Ga2In2Sb3As in P4mm, #99 was studied in PBEsol (remark: doubtful: the cell and its end members may not have kept one structure), where its formation energy referenced to the P4/nmm phases of InGaSb2 and InGaAs2 equals 20.71 meV/atom.